With mTASK, we obtain for TiBi2(010) (space group Fddd, #70) (thickness t = 10.1 Å) a theoretical band gap E_g of 0.00 eV. With HSE03, we obtain for Ti3In (space group Pm-3m, #221) a theoretical band gap E_g of 0.00 eV. With PBEsol, we obtain for a Mg_Ru center in WC-type RuB (on 1 of 18 sublattice sites) a substitutional energy of 2.54 eV. Calculations on a P_N center in Y9In3N2 (space group P-3m1, #164) (on 1 of 4 sublattice sites) with r2SCAN yield a lattice parameter along the a axis of 6.933 Å, a c-axis lattice parameter of 8.533 Å, an average nearest-neighbor distance at the 6-coordinate dopant site of 2.594 Å and a ΔV/V (per-atom volumes) of 4.383 %. Calculations on TaV3Mn4Co8 (space group Pm-3m, #221) with r2SCAN yield a theoretical band gap E_g of 0.00 eV. With HSE03, we obtain for Y3Ag2In(110) (space group P4/mmm, #123) (thickness t = 10.2 Å) a WF of 3.49 eV. With PBEsol, we obtain for CsLiCdTe2 (space group I-4m2, #119) a direction-averaged hole mass m_h (harmonic mean) of 0.412 m_0, a Voigt–Reuss–Hill shear modulus of 12.42 GPa, an E_VRH of 30.96 GPa, an elastic stiffness constant C11 of 45.39 GPa and an elastic stiffness constant C12 of 7.97 GPa. Calculations on Ti2RuPt5 (space group Pbam, #55) with OFR2 yield a DOS near E_F (about ±0.4 eV) of 0.528 states/eV per atom. With r2SCAN, we obtain for a V_As[0] center in ordered GaP0.75As0.25 (space group Cmc2_1, #36) (simulation box of 32 atoms) a mean outward relaxation of the nearest neighbours around the defect of -0.188 Å and a max. displacement of host atoms of 0.441 Å. With PBEsol, we obtain for Pb2SeO4F2(001) (space group C2/c, #15) (thickness t = 8.3 Å) an ionization potential of 6.24 eV. With optB88-vdW, we obtain for Pd2Au2Cu(110) (space group C2/m, #12) (thickness t = 10.6 Å) a WF of 5.17 eV. With r2SCAN+SOC, we obtain for ZrTa2C3 (space group C2/c, #15) a DOS near E_F (about ±0.4 eV) of 0.274 states/eV per atom.